## anti-rutile Ti2N, +3% uniaxial deformation along [100], cell otherwise fixed
DFT (PBE) results
remark: without LO-TO splitting
highest zone-center phonon: 606 cm-1

## ZrS2, ultrathin sheet, +3% in-plane biaxial strain
DFT (PBEsol) results
remark: without LO-TO splitting
highest zone-center phonon: 352 cm-1

## cubic Ni2CoFe in No. 225
EAM (force field) results
remark: without LO-TO splitting
highest zone-center phonon: 274 cm-1

## orthorhombic AlB3N2P2 in No. 44
GFN1-xTB (tight binding) results
remark: doubtful: it relaxed to a cell whose proportions differ from the given one's by over 8%; without LO-TO splitting
highest zone-center phonon: 1205 cm-1

## trigonal Cd3SeTe2 in No. 156, at 3 GPa
PBE+D3 results
remark: without LO-TO splitting
highest zone-center phonon: 200 cm-1

## hexagonal TiSiC2 in No. 186
PET-OMAD-S (machine-learned potential) results
remark: without LO-TO splitting
highest zone-center phonon: 784 cm-1

## alpha-GeTe
r2SCAN+rVV10 results
remark: without LO-TO splitting
highest zone-center phonon: 150 cm-1
experiment: highest zone-centre phonon 140 cm⁻¹ (rhombohedral, A1 mode, Raman)

## tetragonal PtMo in No. 123
DFT (LDA) results
remark: without LO-TO splitting
highest zone-center phonon: 193 cm-1